Simulation summary

According to PBEsol, Cu3AgRh2 (Pm, no. 6) has an average nearest-neighbor distance at the 12-coordinate Rh site of 2.654 angstrom.